| formula | symmetry | theory | lowest optical phonon at the zone centre (negative if imaginary) [cm⁻¹] |
|---|---|---|---|
| GaAlBN3 | C222_1 | MACE-MPA-0 (machine-learned potential) | 189.3 |